{"formula": "La at the Σ7 (321)/[1̄11] symmetric tilt GB in bcc Mo", "case": "solute at the most compressed Mo site of the GB, 1 atom per 0.93 nm²", "xc": "r2SCAN meta-GGA", "remark": "this method missed its lab check", "solute binding energy relative to a substitutional site in bulk Mo, negative if bound [eV]": -0.62}